Calculated properties

At the DFT (r2SCAN) level, a SrBi₂O₆(112̄0) slab (P3̄1m) (11.2 Å film) shows a ⟨d_NN⟩ of 2.119 Å, a slab thickness d between the centres of the outermost atoms of 10.39 Å and a minimum atomic pair distance r_min of 1.964 Å.
At the DFT (r2SCAN) level, TaRhCu₃Ni (R3m) shows a V/N of 12.4 Å³/atom.
At the SOGGA level, a Hf₃TiAs₄(112̄0) slab (P3m1) (7.4 Å film) (remark: doubtful: it includes the strain energy of another functional's geometry) shows a surface energy σ of 1.70 J/m².
As measured, TiRu (Pm-3m) has a = 3.067 Å (B2). At the DFT (r2SCAN) level, B2 TiRu (Pm3̄m) shows an a-axis length of 3.070 Å, a D_calc of 8.549 g cm⁻³, a ⟨d_NN⟩ of 2.659 Å and a Ti–neighbour distance averaged over the 8 closest atoms of 2.659 Å.
At the DFT (r2SCAN) level, a (001)-oriented slab of Hf₂Pd₂Au (about 10 Å thick (on the ordered crystal's own axes), with Cu for the outermost Au) shows a near-Fermi-level density of states (DOS, window half-width ≈ 0.2 eV) of 0.737 states/eV per atom.
At the DFT (r2SCAN) level, a (110) film of CaMgY2 (about 8 Å thick (on the ordered crystal's own axes), with Ba for the outermost Ca) shows a calculated electronic band gap of 0.00 eV.
According to SevenNet-l3i5 (machine-learned potential), the (110) surface of Zr4VCN4 (I4mm) (9.0 Å film) has a surface energy σ of 1.06 J/m².
At the DFT (r2SCAN) level, neutral Bi on the Au site (Bi_Au) in AuSnBi (F4̄3m) (24-atom cell, from the pure elements) (remark: doubtful) shows a ΔE_f of 1.12 eV.
At the DFT (r2SCAN) level, an Ag₃Al(112̄0) slab (R3̄m) (4.3 Å film) shows a vacuum work function of 4.41 eV.
According to DFT (PBEsol), the (10-10) surface of Zn3Se2Te (P63mc) (10.6 Å film) has a CBM depth below vacuum of 3.92 eV.
At the DFT (PBEsol) level, Ca6Mg5Al (Immm) shows a near-Fermi-level density of states (DOS, window half-width ≈ 0.4 eV) of 0.754 states/eV per atom, a G_Hill of 16.55 GPa, a Young's modulus E in the Hill approximation of 41.62 GPa, a Poisson's ratio (Voigt–Reuss–Hill average) of 0.258, a polycrystalline longitudinal elastic wave velocity v_l of 5.237 km/s and a transverse sound velocity v_t of the polycrystalline aggregate of 2.992 km/s.
At the hybrid DFT (HSE06) level, an InGa₄NAs₄(010) slab (Cm) (5.9 Å film) shows a CBM depth below vacuum of 4.29 eV.
According to hybrid DFT (HSE06), a FeCo₄Ge(100) slab (C2/m) (14.9 Å film) (remark: doubtful) has a vacuum work function of 3.97 eV.
According to r2SCAN+SOC, substitutional As on the Ge site (As_Ge) (7-fold site) in Pt₃Ge₂ (Cmcm) (1 in 12) has a near-Fermi-level density of states (DOS, window half-width ≈ 0.4 eV) of 0.385 states/eV per atom.
At the r2SCAN+SOC level, W substituting for Ta in L12 TaCo3 (Pm-3m) (1 in 8) shows a near-Fermi-level density of states (DOS, window half-width ≈ 0.4 eV) of 0.784 states/eV per atom.
At the r2SCAN+D3(BJ)-ATM level, substitutional Cd on the Zn site (Cd_Zn) in Hg₃Zn₂Te₅ (F222) (1 in 6) shows a calculated max. energy gap near E_F of 0.221 eV and a calculated HOMO-LUMO gap of 0.221 eV.
At the hybrid DFT (HSE06) level, an Y₃PdCu₂(101) slab (P4/mmm) (9.8 Å film) shows a near-Fermi-level density of states (DOS, window half-width ≈ 0.2 eV) of 0.723 states/eV per atom.
At the hybrid DFT (HSE06) level, a (101)-oriented slab of PtTe (about 14 Å thick, with S for the outermost Te) shows a calculated electronic band gap of 0.79 eV.
At the DFT (r2SCAN) level, a PtPd₂Te₃Se₃(112̄0) slab (P3m1) (5.9 Å film) shows a vacuum work function of 5.17 eV.
According to r2SCAN+SOC, the (100) surface of YRuSi (P4/nmm) (18.7 Å film) has a near-Fermi-level density of states (DOS, window half-width ≈ 0.2 eV) of 0.697 states/eV per atom.
According to DFT (PBEsol), Ru₄Ir₄Ni (I4/mmm) has a min. optical phonon freq. at Γ (imag. as negative) of 128.0 cm-1.
According to DFT (r2SCAN), a (111)-oriented slab of Cr₂Pt₆B (about 14 Å thick (on the ordered crystal's own axes), with Mo for the outermost Cr) has a near-Fermi-level density of states (DOS, window half-width ≈ 0.2 eV) of 0.694 states/eV per atom, a spin polarization near E_F of 62.02 % and a max. atomic spin moment m_s of 3.689 μ_B.
According to DFT (r2SCAN), substitutional Sc on the Pd site (Sc_Pd) in L12 PdCu₃ (1 in 8) has an a-axis length of 3.689 Å, a doped-site bond distance d_avg, averaged over the 12 nearest neighbours of 2.646 Å and a ΔV_atom/V_atom of 1.429 %.
At the hybrid DFT (HSE06) level, substitutional Sn on the Ti site (Sn_Ti) (site 3 of 4) in HfTi₄C₂N₃ (R3m) (1 in 16) shows a substitutional energy of 6.66 eV.